Simulation summary

We ran GGA-PBEsol on one Mg adatom at the A step of Cu(111), the step with a square microfacet and found that its adatom energy at the step bottom relative to the terrace is -0.502 eV.
We ran r2SCAN+rVV10 on a single Al adatom at an A step (with a square microfacet) of Zr(0001) (remark: the slab's magnetism may be an artefact) and found that its adatom energy at the step bottom relative to the terrace is -0.844 eV.
We ran GGA-PBEsol on a single Mn adatom at a close-packed step of Ir(100) and found that its adatom energy at the step bottom relative to the terrace is -0.349 eV.
When a Cu monomer at a close-packed step on Au(100) is calculated with r2SCAN+rVV10, the adatom energy at the step bottom relative to the terrace is -0.176 eV.
When a single Ni adatom at a close-packed step of Rh(100) is calculated with r2SCAN+rVV10 (remark: the program warned about an electronic state; the slab's magnetism may be an artefact), the adatom energy at the step bottom relative to the terrace is -0.389 eV.
When a single Bi adatom at a B step (with a triangular microfacet) of Hf(0001) is calculated with GGA-PBEsol, the adatom energy at the step bottom relative to the terrace is -0.607 eV.
We ran GGA-PBEsol on an individual Zr adatom at the Pt(111) B-step with triangular microfacets (remark: the adatom is metastable, as it's lower once it enters or rearranges the surface) and found that its adatom energy at the step bottom relative to the terrace is -1.158 eV.
We ran GGA-PBEsol on one Cr adatom at the A step of Pd(111), the step with a square microfacet and found that its adatom energy at the step bottom relative to the terrace is -1.036 eV.